formula; symmetry; system; theory; remark; result
BaCu3O4; Cmmm; -; DFT (r2SCAN); -; maximum first-shell Ba–neighbour separation r_max 2.809 Å
Cd5S5SnTe; P3m1, #156; -; MACE-MPA-0 (machine-learned potential); -; frequency of the lowest Γ-point optical mode (negative values denote imaginary frequencies) 13.32 1/cm
AgCa2InS4; Cm, #8; -; hybrid DFT (HSE06); -; calculated VBM–CBM gap 1.47 eV
AlInTe3; R3c, #161; -; SCAN; doubtful: it includes the strain energy of another functional's geometry; ΔEf -0.32 eV/atom
AuCsO2; C2/m, #12; -; DFT (PBEsol); without LO-TO splitting; highest phonon wavenumber at q = 0 (without LO–TO splitting) 567 1/cm
AsBi2SbSc4; P2/m, #10; -; DFT (r2SCAN); -; "cell length a 7.149 Å; unit cell dimension b 4.114 Å; length of lattice vector c 7.191 Å; ρ 6.606 g/cm³; mean distance to the closest neighbouring atom 2.866 Å; cell angle beta (conventional cell) 109.2 deg"
Ge3Si6Sn; I-4m2, #119; -3% uniaxial strain along [110]; DFT-LDA; -; "energy relative to the unstrained structure 6.636 meV/atom; uniaxial stress σ (positive in tension) -3.225 GPa"
Mn2Sb2Sr; P-3m1, #164; -; HISS; "not the ground state; doubtful: it relaxed to a cell whose proportions differ from the given one's by over 8%"; frequency of the lowest Γ-point optical mode (negative values denote imaginary frequencies) 66.21 1/cm
cerium oxyselenide; P-3m1, #164; -; DFT (r2SCAN); doubtful: the cell isn't fully relaxed; net magnetic moment μ 0.40 μB/atom
2H-tungsten ditelluride; -; -1.6% uniaxial strain along [0001]; DFT-LDA; without LO-TO splitting; highest phonon wavenumber at q = 0 (without LO–TO splitting) 249 1/cm
Cu2HgTiS4; I-42m; -; rVV10; -; V/N 21.0 A^3/atom
V2MoCu; P4/mmm; -; MACE-MPA-0 (machine-learned potential); -; ΔEf 0.06 eV/atom